{"compound": "WVSe2Te2", "space_group": "P-6m2", "system": "on the lattice of WMoSe2Te2", "method": "rev-vdW-DF2", "electronic density of states near the Fermi level (within about 0.2 eV) [states/eV per atom]": 0.334, "spin polarisation in the vicinity of the Fermi level [%]": -20.24, "maximum local spin moment [μB]": 0.802}
{"compound": "Zn2SSe", "space_group": "R3m", "method": "PBE", "enthalpy of formation [eV/atom]": -0.76}